{"compound": "S8VW3", "space_group": "Pmm2", "method": "r2SCAN+D3(BJ)", "formation energy [eV per atom]": -1.0}
{"compound": "ordered Al0.5Ga0.5N", "space_group": "P3m1", "system": "titanium replacing aluminum (site 3 of 3), 16.7% Ti", "method": "GGA-PBE", "computed widest gap near the Fermi level [eV]": 1.825, "computed gap between filled and empty levels [eV]": 0.000}
{"compound": "niobium(IV) carbide (NbC)", "space_group": "I4/mmm", "system": "under -0.8% of biaxial strain in the (001) plane", "method": "GGA-PBEsol", "lattice constant a [Å]": 3.116, "lattice constant c [Å]": 4.465}
{"compound": "Hf3TiO8", "space_group": "Fmm2", "system": "Bi substituting for Hf (8-fold site), 1 in 6", "method": "vdW-DF-cx", "remark": "doubtful: the moment doesn't fit the electron count, so bands are partly filled on this k-mesh", "net spin moment of the cell [μB]": 0.551, "largest spin moment on one atom [μB]": 0.087}